wurtzite AlN (P6_3mc), aluminum-site gold (AuAl), charge +1, spin 3/2, about C3v symmetry, nucleus: Al with 4 N at 1.87 to 1.91 Å, 3.15 Å from the atom with the most spin, mean of 3 alike
functional: HSE06
remark: the isotropic part lacks core polarization
²⁷Al principal hyperfine constant Aii (smallest in magnitude): -2.32 MHz
principal ²⁷Al hyperfine coupling of second-largest magnitude: -3.53 MHz
aluminum-27 A-tensor principal value with the largest magnitude: -3.94 MHz

alpha-Al2O3 (R-3c), Mg on Al's site next to Zr on Al's site, charge -1, spin 1/2, about C1 symmetry, nucleus: Al with 6 O at 1.78 to 2.00 Å, 3.62 Å from the atom with the most spin
functional: HSE06
remark: the isotropic part lacks core polarization
²⁷Al principal hyperfine constant Aii (smallest in magnitude): 23.8 MHz
principal ²⁷Al hyperfine coupling of second-largest magnitude: 24.0 MHz
aluminum-27 A-tensor principal value with the largest magnitude: 27.4 MHz

monoclinic HfO2, hafnium-site tungsten complexed with hafnium-site aluminum (WHf–AlHf), charge -1, spin 1, about C1 symmetry, nucleus: Al with 6 O at 1.85 to 2.12 Å, part of the defect, 3.35 Å from the atom with the most spin
functional: HSE06
remark: the isotropic part lacks core polarization
²⁷Al principal hyperfine constant Aii (smallest in magnitude): 17.6 MHz
principal ²⁷Al hyperfine coupling of second-largest magnitude: 17.6 MHz
aluminum-27 A-tensor principal value with the largest magnitude: 20.4 MHz